First-principles data

Cs2NiAl4Si2 (Ccce) by r²SCAN+rVV10 => elongation of the equilibrium crystal habit 1.08, dominant facet family's share of the equilibrium crystal shape (ECS) area 81 %